{"compound": "polar orthorhombic (Pca21) ZrO₂ with Ba on 6.25% of the cation sites and compensating vacancies on 3.12% of the O sites", "system": "(001)-oriented film at +2% biaxial strain, single Zr₃₀Ba₂O₆₂ special quasirandom structure", "method": "r2SCAN+rVV10", "average polar anion displacement relative to the fluorite structure [Å]": 0.260}